Task: estimate the r2SCAN on r2SCAN+rVV10 geometries result for a slab model of the tetragonal HfO2 (101) surface (P42/nmc, free-standing, 6 cation layers) (indexed on a 3.6 × 3.6 × 5.2 Å cell, with 2 H2O taken up on each face, doped with 2 Gd for Hf and 1 O vacancy per 45 Å² cell, dopants in the outermost cation layer at the face with the lower vacuum level before doping) (remark: the same calculation in r2SCAN+rVV10 missed its lab check; includes the doped film's leaving its phase; the doped film is only metastable with the dopants in the middle).
Answer: segregation energy E_seg relative to the centre of the film (negative if favourable) -0.419 eV per Gd